Computed values

formula & space group & theory & shortest interatomic distance [Å] \\
\hline
Zr4CN3 & No. 12 & DFT-PBEsol & 2.279 \\
Cu4Ni & No. 12 & DFT-PBE & 2.524 \\